Computed values

DFT (r2SCAN) run on TiNiAl2 (space group P4/mmm, no. 123) finished: nearest-neighbour bond length d(Ni–Al) = 2.70 angstrom, nearest-neighbour bond length d(Ti–Al) = 2.70 angstrom